First-principles data

r²SCAN run on chalcopyrite MgSnAs2 (I-42d) finished: Fröhlich α for holes = 0.25, dimensionless Fröhlich coupling strength for conduction electrons = 0.13
r²SCAN run on strontium titanium oxide (Sr6TiO8) (Fm-3m) finished: Fröhlich α for holes = 4.7, dimensionless Fröhlich coupling strength for conduction electrons = 3.9
r²SCAN run on half-Heusler TiPtSn finished: Fröhlich α for holes = 0.33, dimensionless Fröhlich coupling strength for conduction electrons = 0.23
r²SCAN run on Cu2ZnSnS4 (I-4) finished: Fröhlich α for holes = 0.36, dimensionless Fröhlich coupling strength for conduction electrons = 0.16
r²SCAN run on magnesium mercury sulfide (Mg3HgS4) (Pmn2_1) finished: Fröhlich α for holes = 2.7, dimensionless Fröhlich coupling strength for conduction electrons = 1.1
r²SCAN run on indium aluminum antimonide (In7AlSb8) (F-43m) finished: Fröhlich α for holes = 0.12, dimensionless Fröhlich coupling strength for conduction electrons = 0.031
r²SCAN run on dehydroxylated pyrophyllite (Al2Si4O11) (P-1) finished: Fröhlich α for holes = 7.3, dimensionless Fröhlich coupling strength for conduction electrons = 1.9
r²SCAN run on marcasite-type RuTe2 (Pnnm) finished: Fröhlich α for holes = 0.21, dimensionless Fröhlich coupling strength for conduction electrons = 0.30
r²SCAN run on alpha-BaZn2As2 finished: Fröhlich α for holes = 0.54, dimensionless Fröhlich coupling strength for conduction electrons = 0.60